Calculated properties

MgNi2Al intermetallic in Fm-3m, cubic, (110) surface, 4.1 Å thick film by DFT (LDA) -> density of electronic states g(E) within roughly 0.2 eV on either side of the Fermi level 0.603 states/eV per atom
tricopper silicide in P63/mmc, hexagonal, (0001) surface, 4.1 Å thick film by DFT-HSE06 (remark: doubtful) -> density of electronic states g(E) within roughly 0.2 eV on either side of the Fermi level 0.303 states/eV per atom